DFT results

sphalerite-structure ZnS:Mg (8.33 at.% of cations), fully relaxed Zn44Mg4S48 supercell, one special quasi-random structure by r2SCAN+rVV10 -> mean Bader charge of Zn 0.97 e, mean Bader charge of Mg 1.67 e, mean Bader charge of S -1.02 e
amorphous In-Ga oxide (In:Ga = 1:2), O atom (of a hydroxyl; neighbours Ga at 1.92 Å (which has 5 O), In at 2.10 Å (5 O); H at 0.971 Å; 0.97 Å from the defect) at interstitial H (charge +1; as a hydroxyl; nearest metals Ga at 2.4 Å, In at 2.6 Å, Ga at 3.1 Å, Ga at 3.2 Å and In at 3.2 Å) by HSE06 ΔSCF on r2SCAN geometries (remark: a learned potential made the glass; includes a lasting rearrangement of the glass; without the cell's charged background, about 0.2 eV higher per unit of positive charge) -> core-level O 1s binding-energy shift (relative to its element's mean in the defect-free film) 1.57 eV